Simulation summary

La$_2$Rh$_4$FeBi$_3$ (space group No. 115) by HSE03 (remark: not the ground state) → mean density of states in a window of roughly ±0.2 eV centred on E$_F$ 0.403 states/eV per atom, spin polarization ratio near the Fermi energy -26.48 %, largest atomic spin magnetic moment 3.499 Bohr magnetons
TaRu (space group No. 123) by r2SCAN meta-GGA → mean density of states in a window of roughly ±0.2 eV centred on E$_F$ 0.926 states/eV per atom, mean carrier speed at the Fermi energy 5.089 10⁵ m/s
Hf2TaS2Se4 (space group P3m1), -1.6% uniaxial strain along [0001] by r²SCAN+rVV10 → mean density of states in a window of roughly ±0.2 eV centred on E$_F$ 0.292 states/eV per atom, strain energy 0.913 meV/atom, stress along the uniaxial loading direction (positive for tension) -0.714 GPa
Ta$_4$W$_5$ (space group No. 164) by r2SCAN meta-GGA → mean density of states in a window of roughly ±0.2 eV centred on E$_F$ 0.655 states/eV per atom
ZrMoSi (space group No. 139) by DFT (PBEsol) → mean density of states in a window of roughly ±0.2 eV centred on E$_F$ 0.555 states/eV per atom, G$_{VRH}$ 49.99 GPa, E$_{VRH}$ 137.1 GPa, energy per atom referenced to the Pnma structure 81.00 meV/atom, isotropic Poisson ratio (VRH) 0.372
NiAgCuAl$_5$ (space group No. 156) by DFT (PBEsol) → mean density of states in a window of roughly ±0.2 eV centred on E$_F$ 0.286 states/eV per atom
RhPt5 (space group Cmmm), on the lattice of RhRu5 by r²SCAN+SOC → mean density of states in a window of roughly ±0.2 eV centred on E$_F$ 1.446 states/eV per atom
Ag$_5$NiSn$_2$ (space group No. 160) by HSE06 hybrid DFT → mean density of states in a window of roughly ±0.2 eV centred on E$_F$ 0.267 states/eV per atom
Ca$_3$CuN$_2$O (space group No. 123), +3% strain applied along the [001] axis by r²SCAN+D3(BJ) → mean density of states in a window of roughly ±0.2 eV centred on E$_F$ 0.534 states/eV per atom, strain energy 8.552 meV/atom, stress along the uniaxial loading direction (positive for tension) 5.946 GPa
Ta$_4$Pd$_3$Au (space group No. 6) by AM05 → mean density of states in a window of roughly ±0.2 eV centred on E$_F$ 0.713 states/eV per atom
marcasite RhN$_2$, -0.8% strain applied along the [010] axis by DFT (PBEsol) → mean density of states in a window of roughly ±0.2 eV centred on E$_F$ 0.489 states/eV per atom, strain energy 1.295 meV/atom, stress along the uniaxial loading direction (positive for tension) -5.165 GPa
FeZn$_2$Ag (space group No. 123) by DFT (PBEsol) → mean density of states in a window of roughly ±0.2 eV centred on E$_F$ 0.453 states/eV per atom, mean carrier speed at the Fermi energy 5.155 10⁵ m/s, spin polarization ratio near the Fermi energy -43.91 %, largest atomic spin magnetic moment 2.108 Bohr magnetons, E$_{MAE}$ (easy axis > 0) 0.112 meV/atom, K$_u$ 1.325 MJ/m³